| compound | space group | method | mean phonon frequency ⟨ω⟩ for Mg atoms [cm⁻¹] | mean phonon frequency ⟨ω⟩ for P atoms [cm⁻¹] |
|---|---|---|---|---|
| MgP$_4$ (magnesium tetraphosphide) | P2$_1$/c | r2SCAN | 217 | 303 |